1. m-ZrO₂, C on the O site paired with C on the O site, charge +1, spin 1/2, on the O site with 3 Zr at a mean 2.09 Å and the O site with 3 Zr at a mean 2.09 Å, about C1 symmetry, nucleus: Zr with 6 O at 2.04 to 2.29 Å and 1 C at 2.36 Å, 3.27 Å from the atom with the most spin: PBEsol on HSE06 geometries (remark: hardly checked against measurements for such a metal; much of the isotropic part may be the PAW potential's error; the isotropic part is numerically unsure by about 3 MHz; the orbital term is left out, and may be large; the isotropic part lacks core polarization) a_iso(⁹¹Zr) -20.5 MHz
2. AlN, Os on the Al site, charge -1, spin 1, about C3v symmetry, nucleus: Al with 4 N at 1.82 to 1.90 Å, 3.14 Å from the atom with the most spin, mean of 6 alike: PBEsol on HSE06 geometries quadrupole coupling constant CQ(²⁷Al) -5.19 MHz, ∫(ρ↑ − ρ↓) dV over the atom's Voronoi cell 0.032 electrons
3. monoclinic HfO2 (space group P21/c), C on O's site next to Sc on Hf's site, charge 0, at a 3-fold site of O, C1 symmetry: HSE06 at r2SCAN's lattice d(C–O) at the defect 1.384 angstrom
4. amorphous In-Zn-O with In:Zn = 1:3, O atom (bonded to 2 In and 2 Zn; 3.70 Å from the defect) at an O vacancy (charge 0; the missing O was bonded to 2 In and 1 Zn; nearest metals In at 2.0 Å, In at 2.1 Å, Zn at 2.6 Å, Zn at 2.8 Å and Zn at 3.4 Å): r2SCAN meta-GGA (remark: not checked against measurements; a learned potential made the glass; it may ionize in a larger cell; with the core hole its sign may differ) O 1s binding energy shift in the initial-state approximation, relative to the O mean in the pristine film 0.46 eV, change in the atom's initial-state O 1s binding energy on introducing the defect -0.07 eV
5. In-on-Hf substitutional defect near the amorphous HfO₂/amorphous In₂O₃ heterointerface, 2.2 Å into the amorphous HfO2 from interface 1, at a site bonded to 6 O: HISS (remark: one site in one model; involves a charge at which the stack's own anions bond to each other; the same calculation in HSE06 missed its lab check) (+1/-1) charge transition level above the a-In₂O₃ VBM 2.03 eV
6. ZrSiO₄ (space group I4₁/amd, No. 141), N on the O site: HSE06 hybrid DFT (remark: a further charge may be stable; the carriers may be the host's own; a charge may not be stable; not checked against measurements) most positive stable charge 5 e
7. aluminum atom replacing tin in a free-standing SnO monolayer: r2SCAN+rVV10+SOC (remark: the same atoms are lower as another defect; such values missed their lab check) (0/−) charge transition level above the VBM 2.62 eV, (0/−) charge transition level below the CBM 0.78 eV, vacuum-referenced (0/-1) charge transition level -3.24 eV
8. BN (space group F-43m), (111) surface, 18.8 Å slab, with a stepped cut in a cell of 5.11 × 5.11 Å at 60°, on one of the slab's two faces, for the B atom 1.83 Å below the outermost atom: r2SCAN meta-GGA (remark: may depend on the slab's thickness; the slab has begun to turn into another phase) QTAIM atomic charge 2.23 e, nearest B–N separation 1.545 angstrom
9. HfO₂, polar orthorhombic Pca21 structure, O sublattice 3.12% vacant with no charge compensation, clamped to the polar phase's (111) plane at 0% biaxial strain, in its own lowest orientation, Hf32O62 cell: r2SCAN meta-GGA (remark: not checked against measurements) energy referenced to the polar Pca21 film 0.0 meV per formula unit
10. Si₀.₅Ge₀.₅(100) with OH at each dimer's Si site and H at its Ge site, arranged on alternate sides of the dimer row, band of the O-H stretch of OH bonded to Si (3 modes per cell) at the reacting site before the step O-H* + SiMe3(NMe2) → O-SiMe3* + HNMe2, 1.2 nm² cell: rev-vdW-DF2 (remark: one random arrangement of the alloy) mean harmonic wavenumber weighted by IR intensity 3664 cm⁻¹
11. TiSi₂(001) (Strukturbericht C54, clean surface), surface Ti atom (bonded to 8 Si, and to Cl of the adsorbate; level with the adsorbate-free surface's top heavy atom; one of 3 alike) beside reacted WCl5 (split into Cl4W (on Si and Ti) and Cl (on Ti)), coverage 0.64 per nm²: r2SCAN on r2SCAN+rVV10 geometries (remark: the thin slab distorts; the surface is metastable, as it has a lower form; other products may be lower) ground-state QTAIM charge of Ti 1.28 e, QTAIM charge of Ti in the presence of the core hole, including the hole's charge 0.89 e, spin magnetic moment localised on the titanium site in the ground state (GS) -0.01 μB, site-resolved Ti spin moment after core-hole creation 0.19 μB, spread of the Ti 2p3/2 initial-state shifts across like atoms (highest minus lowest) 0.28 eV
12. CH₃CH₂OH* dissociation to CH₂CH₂OH* + H* on CH₃/Ru(0001) with 5.9 CH₃ species/nm², 1.02 nm² cell: RPBE//rev-vdW-DF2 reverse barrier referenced to the products adsorbed separately 0.96 eV, TS energy vs. gas-phase reactant 1.51 eV
13. amorphous solid Ru₄₈Ta₁₂N₄₀, melt-quenched: GGA-PBEsol (remark: some light atoms bonded to each other; a learned potential made the glass) mass per unit volume 10.5 g/cm3
14. amorphous indium gallium zinc oxide with an atomic ratio of In:Ga:Zn = 2:3:1, In atom (with a share of the trapped electrons; neighbours O at 2.08, 2.22, 2.25 and 2.56 Å; nearest metal Ga at 2.68 Å; 5.34 Å from the defect) at interstitial H (charge -1; as a hydroxyl; nearest metals Ga at 2.6 Å, Ga at 2.6 Å, Ga at 2.8 Å, Ga at 3.4 Å and Zn at 3.4 Å): r2SCAN ΔSCF (remark: not checked against measurements; a learned potential made the glass; it may ionize in a larger cell; metals trap two of the electrons, and in HSE06 such forms are almost never as stable as charge +1; without the cell's charged background, about 0.2 eV higher per unit of positive charge) In 3d core-level shift (CLS) from the mean In binding energy in the pristine film -0.77 eV
15. NbAs (space group I41md), free-standing 0.69 nm thick (100) film, 4 atomic layers, with 2.4 N atoms/nm² adsorbed in an ordered layer on the top face, 300 K, current along [001]: PBEsol on rescaled r2SCAN geometries (remark: not checked against measurements; functionals differ widely on its moments) width-normalized ballistic conductance at ΔEF = -0.2 eV 1.16 G₀/nm, width-normalized ballistic conductance at ΔEF = -0.1 eV 0.924 G₀/nm, width-normalized ballistic conductance at ΔEF = +0.1 eV 0.858 G₀/nm, width-normalized ballistic conductance at ΔEF = +0.2 eV 1.41 G₀/nm
16. clean Si0.25Ge0.75(001)-2×1, band of the bend of SiH bonded to two Ge and Si (the lower in wavenumber of 2 such; one mode per cell) at the reacting site after the step BH3(g) → BH2* + H* (at the two atoms of one dimer (bare Si and bare Si)), 2.5 nm² cell: rev-vdW-DF2 (remark: the product may have lower forms) harmonic vibrational wavenumber ν̃ 522 cm⁻¹
17. calcium diffusion along the CSL heterointerface of Rh(111) and Al-terminated α-phase Al₂O₃(0001), matched at 3:1 surface cells, rotated by 30°, Al2O3 strained by -2.2% and -2.2%: GGA-PBEsol (remark: the same calculation in r2SCAN missed its lab check; an idealized interface; the cell's two interfaces act on each other across the thin layer) ΔE_sub of Ca relative to the most stable Ca state there 0.05 eV, energy of the Ca_Rh–v_Rh pair above the most favourable Ca configuration there 0.00 eV
18. diffusion of the interstitial O in bulk NiAl: GGA-PBEsol (remark: the same calculation in r2SCAN missed its lab check) migration energy 0.15 eV
19. hydroxylated (010) surface of β-Ga₂O₃ with terminal and bridging OH densities of 5.8 and 5.8 nm⁻², respectively, reaction O-Sn(NMe2)3* + H2O → O-Sn(NMe2)2(OH)* + HNMe2 (co-reactant's ligand exchange; following O-H* + Sn(NMe2)4 → O-Sn(NMe2)3* + HNMe2; the grafted Sn is bonded to one O and one OH of the surface), 1.37 nm² cell: r2SCAN+rVV10 (remark: not checked against measurements; the reference surface relaxed to a lower form) adsorption energy before reaction, E(adsorbed) − E(separated) -0.85 eV, energy of reaction between isolated reactants and isolated products -0.27 eV, reaction energy ΔE, separated reactants → separated products, at the most favorable site found -0.52 eV, energy change from separated reactants to products still adsorbed on the surface -0.17 eV
20. pre-reaction complex of the gas-phase ligand exchange InCl₃ + Ga(CH₃)₃ → In(CH₃)Cl₂ + Ga(CH₃)₂Cl, singlet: PBE0-D3(BJ)//ωB97X-D3(BJ) (remark: not checked against measurements) ΔH_298 with respect to the isolated reactants -44.9 kJ/mol
21. B on Ru's site in amorphous Ru50Zr50, mean over sites: RPBE on r2SCAN geometries (remark: not checked against measurements; a learned potential made the glass) substitutional defect formation energy (bulk B and bulk Ru reservoirs) 0.35 eV
22. A-La₂O₃, F on the O site paired with a missing O atom, charge -1, spin 1, on the O site with 6 La at a mean 2.73 Å and the O site with 4 La at a mean 2.39 Å, about Cs symmetry, nucleus: La with 5 O at 2.31 to 2.84 Å and 1 F at 2.95 Å, 3.81 Å from the atom with the most spin, mean of 2 alike: PBEsol on HSE06 geometries (remark: hardly checked against measurements for such a metal; the orbital term is left out, and may be large; the isotropic part lacks core polarization) ¹³⁹La isotropic hyperfine coupling constant 16.4 MHz, ¹³⁹La dipolar hyperfine term A_dip (A∥ = A_iso + 2A_dip) -6.54 MHz
23. silicon dangling bond with two Si neighbors and one O neighbor, near the interface between Si(001) and SiO₂, 1.2 Å into the Si from interface 1, total charge 0, reaction: Si-H + NH3 → Si-NH2 + H2: HISS + transition-state theory with a kT/h prefactor (remark: one path at one site in one model; not checked against measurements) log10 of the ZPE-corrected forward rate constant in s⁻¹ at 125 °C 3.4, log10 of the ZPE-corrected forward rate constant in s⁻¹ at 400 °C 7.5, log10(k_rev/s⁻¹) with zero-point energy correction at 125 °C -0.1, log10(k_rev/s⁻¹) with zero-point energy correction at 400 °C 5.5
24. amorphous In-Ga-O with In:Ga = 3:1, O atom (neighbours In at 2.10 Å (which has 5 O), In at 2.20 Å (5 O), In at 2.24 Å (5 O), In at 2.36 Å (6 O)), defect-free, quenched sample 7, 1 eV broadening, energy scale calibrated to ZnO's measured peak: r2SCAN with half a core hole (remark: such values missed their lab check; a learned potential made the glass) X-ray absorption onset E_onset at the O K edge (0.25 Mb criterion) 531.38 eV, O K-edge XAS intensity-weighted average energy (IWAE, 528–548 eV) 538.09 eV, 1st peak energy in O K-XANES (of 2 peaks) 533.5 eV, energy of the 2nd of 2 maxima in the oxygen K-edge X-ray absorption spectrum 539.2 eV
25. (2×1)-O phase on Mo(110), with half a monolayer of O in threefold hollow sites, one impact of a neutral 50 eV Ar atom, incident along the normal, aimed at a point 0.1 Å from the highest atom, which is O, on a line that passes 0.10 Å from O 1.1 Å above the top and 1.65 Å from Mo at the top, slab at 0 K: r2SCAN molecular dynamics (remark: not checked against measurements; one trajectory, not a mean) kinetic energy retained by the reflected argon 1.64 eV, Ar energy retention on reflection 3.3 %, outgoing angle of the reflected argon atom with respect to the surface normal 12 deg, Ar scattering angle on reflection (0 = undeflected) 168 deg
26. Sn substituted at the Ru position in non-crystalline Ru₈₀P₂₀, mean over sites: RPBE on r2SCAN geometries (remark: not checked against measurements; a learned potential made the glass; sites were chosen for an easy hop of the host's atom) Eb(solute–V_Ru), neighbouring pair, positive for attraction 0.53 eV
27. amorphous InGaZnO₄ with a low mass density of 4.75 g cm⁻³, O atom (bonded to 2 In and 2 Zn; 2.86 Å from the defect) at an O vacancy holding two H (charge 0; as two H on metals; the missing O was bonded to 1 In and 3 Zn; nearest metals Zn at 1.8 Å, In at 1.9 Å, Zn at 2.0 Å, Zn at 3.2 Å and Zn at 3.2 Å): HSE06 on r2SCAN geometries (remark: such values missed their lab check; a learned potential made the glass; includes a lasting rearrangement of the glass) ¹⁷O QCC (C_Q) 2.16 MHz
28. slab of Al₀.₂₅Ga₀.₇₅N with SiO₂-covered polar faces, added O atom (bonded to 2 Al at 1.81 to 1.82 Å and 1 Ga at 1.94 Å; 1.0 Å into the Al0.25Ga0.75N from the interface at the N face (000-1) of Al0.25Ga0.75N) at an N dangling bond (backed by two Al and one Ga) with O in place of the N (charge 0; 1.0 Å into the Al0.25Ga0.75N from the interface at the N face (000-1) of Al0.25Ga0.75N) in a stack: HSE06 hybrid DFT (remark: one small model of the interface) IAO partial charge on O in the ground state -0.83 e
29. W(110)/amorphous Al₂O₃/W(110) stack, W atom (bonded to 2 Al at 2.56 to 2.61 Å and 10 W at 2.64 to 3.25 Å; in the electrode's outer plane) in a stack: r2SCAN ΔSCF (remark: atoms' shifts narrowly missed their lab check; one small model of the interface; the stack has a lower, rebuilt form) Fermi-level-referenced W 4f7/2 binding energy (calibrated with one measured line) 30.45 eV, W 4f core-level shift relative to the mean binding energy inside the electrode -0.65 eV
30. single Ti adatom at a close-packed step of Pt(100): transition-state theory on r2SCAN+rVV10 (remark: this method missed its lab check on barriers; the adatom is metastable, as it's lower once it enters or rearranges the surface; the program warned about an electronic state) k_hop,down per path (T = 25 °C) 7.5e-15 s⁻¹, k_hop,down per path (T = 100 °C) 1.7e-09 s⁻¹, k_hop,down per path (T = 250 °C) 0.0023 s⁻¹, k_hop,down per path (T = 400 °C) 5.5 s⁻¹
31. reaction of HF with MoO₂(OH)–OMoO₂OH (model compound for MoO₃) that cleaves the Mo–O linkage in aqueous solution, no further explicit waters, etchant at 1 mol/L, a path on which the metal first binds the new group: ωB97M-V/C-PCM//B3LYP-D4 (remark: this method missed its lab check; the change with temperature is unreliable; the metal has fewer neighbors than in many solids, so may react far more easily than its film; the metal may hold too few waters; ωB97M-V's barriers on metals are below measured ones; forms with a further bridge, which can be much lower, were left out) lg(k/s⁻¹) per bond from Eyring theory at 80 °C and c(etchant) = 1 mol/L 5.6
32. alpha-Al2O3 (space group R-3c), interstitial Pt, charge -1, spin 1/2, about C1 symmetry, nucleus: O with 3 Al at 1.81 to 1.99 Å and 1 Pt at 2.15 Å, 2.15 Å from the atom with the most spin: HSE06 hybrid DFT (remark: this charge is never the stable one) net p-electron spin within the atom's projector augmented-wave sphere 0.126 electrons